Computed values

hybrid DFT (HSE06) run on AgBiF4(101) slab [#123], F termination above F and AgBi, from the bulk band edges finished: electron affinity χ = 3.78 eV
DFT (r2SCAN) run on thortveitite-type indium pyrosilicate(110) slab, 2 O termination above In, from the bulk band edges finished: electron affinity χ = 4.21 eV
DFT (r2SCAN) run on SrVO2(PO4) [#14], (100) surface, O termination above O and VP, from the bulk band edges finished: electron affinity χ = 5.77 eV
hybrid DFT (HSE06) run on Ba2Yb(BO3)2Cl(001) slab [#11], Ba termination above Cl, from the bulk band edges finished: electron affinity χ = 0.93 eV
hybrid DFT (HSE06) run on C2H6KN4O4P [Fdd2], (110) surface, ending in H over O, N, C (out of CH2), 2 H (out of CH2), H, ON, OH2, 2 N and O, from the bulk band edges finished: electron affinity χ = 0.61 eV
DFT (r2SCAN) run on Mg2ZnAs2(10-10) slab [#156], a half-occupied layer of Mg termination above ZnAs, from the bulk band edges finished: electron affinity χ = 3.17 eV
DFT (r2SCAN) run on Na3Y(CO3)3(010) slab [#40], 2 O termination above 2 O and 2 O, from the bulk band edges finished: electron affinity χ = 1.56 eV
r2SCAN+rVV10 run on WMoS4(010) slab [#35], 2 S termination above WMo, from the bulk band edges finished: electron affinity χ = 4.36 eV
r2SCAN+rVV10 run on AuPS4 [P-1], (101) surface, ending in S over 2 S, from the bulk band edges finished: electron affinity χ = 4.81 eV
r2SCAN+rVV10 run on CsTmCdTe3(011) slab [#63], Cd termination above Te, from the bulk band edges (remark: 4f levels left out) finished: electron affinity χ = 2.96 eV
DFT (r2SCAN) run on Ag3Cu3P2S8 [P1], (01-1) surface, ending in AgS over AgS and Cu, from the bulk band edges finished: electron affinity χ = 3.62 eV
r2SCAN+rVV10 run on C11H10Cl2CuIN2S2 [P-1], (1-10) surface, ending in H over HI, from the bulk band edges finished: electron affinity χ = 2.65 eV
hybrid DFT (HSE06) run on KVP2S7(021) slab [#5], S termination above S and V, from the bulk band edges finished: electron affinity χ = 4.31 eV
DFT (r2SCAN) run on Na2S2O6·2H2O(001) slab [#62], 2 H termination above O, from the bulk band edges finished: electron affinity χ = 1.30 eV
r2SCAN+rVV10 run on L-antimony(III) oxide fluoride(102) slab, a half-occupied layer of Sb termination above F (out of OF), O and Sb, from the bulk band edges finished: electron affinity χ = 1.84 eV
r2SCAN+U run on BaMnP2O7 [P21/c], (011) surface, ending in Ba over O, Mn and O, from the bulk band edges finished: electron affinity χ = 0.61 eV